near-interfacial V_O (H added) in SiO2/Si(001), depth in Si = 0.3 Å, relative to interface 1 by TASK (remark: one site in one model; shallow levels aren't counted; its depth differs with its charge) => charge state of lowest formation energy with EF at the silicon valence band edge 1 e, stable charge state at the Si CBM -1 e